First-principles data

We ran DFT (PBEsol) on Co4Ge [C2/c] and found that its magnetization M is 0.95 μB/atom.
When Zr5SSe9 [P3m1] (at 1.5 gigapascals) is calculated with TASK, the calculated direct gap Eg,dir is 1.528 eV.